Calculated properties

RPBE//rev-vdW-DF2 gives Ru(10-15): cyclo[C(CHCH)CHCHCHCHCH]* → cyclo[C(CHCH)CCHCHCHCH]* + H* an activation barrier from the adsorbed reactant of 0.96 eV.